First-principles data

Formula  System  Functional  mag. moment on the SiI (atomic spheres, 63.31 fs) [μB]  mag. moment on the SiI (atomic spheres, 73 fs) [μB]
I-modified H-Si(111) (originally one H on each top Si, 0.9 I/nm² in place of H)  recoil ejection of SiI from the surface, 30.81 eV of recoil energy imparted along the outward normal to the entire SiI moiety, attached via 3 Si–Si bonds with its Si lying 2.49 Å beneath the topmost atom, 1.15 nm² simulation cell, 0 K, single run  r2SCAN molecular dynamics  0.16  0.16